Simulation summary

crystal, space group, system, functional, cleavage energy [J/m2]
4H-SnS2, -, "nanosheet, 2-layer stack", PBE+D3(BJ), 0.33
GeBi2Se2Te2, "R3m, rhombohedral", "nanosheet, thickness 1 layer", vdW-DF-C09, 0.44
1T-TaS2, -, "nanosheet, 3-layer stack", rVV10, 0.49
rhombohedral Sb2Se3, -, "nanosheet, thickness 1 layer", r2SCAN+D4, 0.26